Compound	Space group	Method	Calculated E$_g$^dir [eV]	Calculated band-gap energy (incl. SOC) [eV]	Theoretical density [g/cm³]	Energy above the convex hull of competing phases [meV/atom]
Cu$_6$Ge$_2$HI$_7$	P3m1	HSE06+D3	0.92	0.65	5.87	44